## amorphous InGaZnO_x (In/Ga/Zn molar ratio 1/2/1), Ga atom (bonded to 4 O; 2.71 Å from the defect) at interstitial H (charge -1; as H on metal; nearest metals In at 1.8 Å, Ga at 2.2 Å, Ga at 2.7 Å, Zn at 3.1 Å and In at 3.1 Å)
r2SCAN results
remark: such values missed their lab check; a learned potential made the glass; usually not the lowest form at this charge
gallium-71 quadrupolar coupling C_Q: -22.7 MHz
electric field gradient asymmetry parameter: 0.70

## a (111) superlattice of rock-salt MgO and BeO, 4 and 2 cation planes in turn, stress-free, space group Cm, pseudocubic axes a ≤ b ≤ c
LDA results
remark: the same calculation in PBEsol on the r2SCAN+rVV10 structure missed its lab check; the rock-salt cell is partly reconstructed; functionals give different space groups
aa component of the electronic dielectric tensor: 3.13
high-frequency dielectric constant along b: 3.13
high-frequency dielectric constant along c: 3.13

## Ru(0001)–amorphous SiO2–Ru(0001) junction with O added at an areal density of 1.1 nm⁻², Ru atom (bonded to 1 Si at 2.34 Å and 9 Ru at 2.54 to 2.74 Å; in the electrode's outer plane) in a stack
PBEsol ΔSCF on r2SCAN geometries results
remark: atoms' shifts narrowly missed their lab check; one small model of the interface
ΔE_B(Ru 3d) relative to RuO4 vapor (solid referred to the Fermi level, vapor to the vacuum level): -14.91 eV
shift in Ru 3d binding energy from its average over the electrode's interior ruthenium atoms: -0.32 eV
initial-state Ru 3d CLS (vs. electrode interior average): -0.35 eV
Ru 3d ΔBE (screening contribution, vs. electrode-interior average): 0.03 eV

## a-Si3N4 surface bearing 4.3 NH2 groups and 4.3 NH groups per nm², reaction RuO4 → RuO4* (in which the surface's Si-N bond parts) at a full inhibitor layer of benzenethiol (bound by PhSH + NH2* → C6H5S* + NH3; 3.4 per nm²), less one molecule per cell,, 1.16 nm² cell, gas at 10 Pa
transition-state theory on optB88-vdW//r2SCAN+rVV10 results
remark: not checked against measurements; a higher saddle may lie on the way; from a constrained structure, not a true saddle; its edge-sharing tetrahedra may be unusually reactive; one patch of a glass that a learned potential made; other bonds change too; the product can fall back, so it assumes a further step that takes 1 s; the slab has a lower form; with estimated vibrations
log10 of the net rate per site in s⁻¹ at 150 °C, for this reaction in the absence of competing ones: -25.8
log10 of the net rate per site in s⁻¹ at 250 °C, for this reaction in the absence of competing ones: -20.8
log10 of the net rate per site in s⁻¹ at 350 °C, for this reaction in the absence of competing ones: -18.8

## Ru in place of one Sc atom 2.6 Å below the Sc-terminated ScSi(010) surface, axes c < a < b
RPBE on rescaled rev-vdW-DF2 geometries results
remark: the same calculation in rev-vdW-DF2 missed its lab check on pure metals; reference state: run without spin, though it may be magnetic
energy of segregation from the corresponding site 4.8 Å deep to this site (negative if favorable): 0.18 eV

## α-quartz SiO2(10-10) with 7.6 vicinal silanols per nm², etch step (*O)3Si(OH) + HF(g) + HF(g) → (*O)3SiF + HF(g) + H2O(g) (HF replacing OH, with a second HF as the proton's relay), 1.31 nm² cell
r2SCAN+rVV10 results
remark: not checked against measurements
ΔE_ads of the co-adsorbed reactant pair (negative if favorable): -1.18 eV
ΔE (separated reactants → separated products): 0.03 eV
ΔE (separated reactants → adsorbed products): -1.06 eV
energy required to desorb both gaseous products: 1.09 eV

## CH2OH* dissociation into CH2* and OH* on Cu(111)
RPBE//rev-vdW-DF2 results
remark: not checked against measurements
ΔE_rxn (species adsorbed separately): 0.07 eV

## cubic diindium trioxide, defect pair of interstitial O and a Ga atom occupying an In lattice site (O_i–Ga_In), charge +2, on the In site with 6 O at 2.13 to 2.23 Å
r2SCAN results
remark: such values missed their lab check
initial-state O 1s BE shift vs. pristine bulk (one atom, 1.0 Å from defect center): 6.09 eV
initial-state O 1s BE shift vs. pristine bulk (one atom, 1.9 Å from defect center): 3.23 eV
initial-state O 1s BE shift vs. pristine bulk (one atom, 2.0 Å from defect center): 3.24 eV
initial-state O 1s BE shift vs. pristine bulk (one atom, 2.1 Å from defect center): 0.70 eV
initial-state O 1s BE shift vs. pristine bulk (one atom, 2.3 Å from defect center): 1.25 eV
initial-state O 1s ΔBE referenced to the defect-free host (1 atom, distance to defect center 2.4 Å, algebraic minimum over 2 nonequivalent sites at that distance): 0.86 eV